Calculated properties

We ran HSE06 hybrid DFT on Rb₄K₆Tl₅Cl₁₅ (space group #71) and found that its calculated VBM–CBM gap is 4.9 eV.